DFT results

Task: estimate the r²SCAN result for orthorhombic Hf3InC (Cmcm).
Answer: mean Bader atomic volume of hafnium 16.2 Å³, mean Bader atomic volume of indium 28.2 Å³ and mean Bader atomic volume of carbon 14.6 Å³